Calculated properties

| Compound | System | Theory | Remark | O 1s BE shift vs. mean O BE of the defect-free film [eV] |
|---|---|---|---|---|
| amorphous InGaZnO4 generated with a cooling rate of 3 K/ps | O atom (of a hydroxyl; neighbours Ga at 1.95 Å (which has 5 O), In at 2.14 Å (6 O); H at 0.982 Å; 0.98 Å from the defect) at interstitial H (charge +1; as a hydroxyl; nearest metals Ga at 2.3 Å, Ga at 2.7 Å, In at 2.8 Å, Zn at 2.9 Å and In at 3.0 Å) | LAK ΔSCF on r2SCAN geometries | a learned potential made the glass; includes a lasting rearrangement of the glass; without the cell's charged background, about 0.2 eV higher per unit of positive charge | 1.02 |